r2SCAN+D3(BJ) run on Ga3Al5N8 (space group P1), P1 order with 50% unlike pairs (remark: doubtful: it includes the strain energy of another functional's geometry) finished: energy relative to the Pm order with 50% unlike pairs = -4.364 meV/atom